* LuY7Mo8F48 in R-3: r2SCAN+U shear modulus 14 GPa, Young's modulus 23 GPa
* ilmenite-type ZnGeO3 in #148: an optimally tuned hybrid with spin-orbit coupling computed band gap 5.21 eV
* Mg3Cd2Se5 in #119: a search for surface states (r2SCAN+rVV10) (remark: may differ on a face or cut of like energy) computed semilocal surface band gap 1.95 eV
* Cu8Ga7AsO16 in #12, (2 0 -1) surface plane: r2SCAN surface energy 0.62 J/m2
* YFe4Ge2 in #58: r2SCAN elongation of the equilibrium shape 1.09, flatness of the equilibrium shape 1.02, share of the equilibrium shape on its main form of face 28 %, mean surface energy of the equilibrium shape 1.70 J/m², formation energy of a 5 nm particle -0.099 eV per atom, sphericity of the equilibrium shape 0.96
* BaBi3 in Pm-3m: r2SCAN computed band gap 0.00 eV
* Ag2HgSiTe4 in #121, nickel at the silver position: the study of a defect (r2SCAN+rVV10, against HSE06's band edges) defect's formation energy in mid-gap, under the growth that favours it 0.99 eV
* Dy3Rh2Ga9 in Immm, (001) surface: r2SCAN (remark: on (001), O next to Dy, H to Dy and Ga) barrier to splitting adsorbed H2O in r2SCAN 0.40 eV, energy of H2O's fragments side by side in r2SCAN -1.68 eV, transition-state energy for splitting H2O in r2SCAN -0.562 eV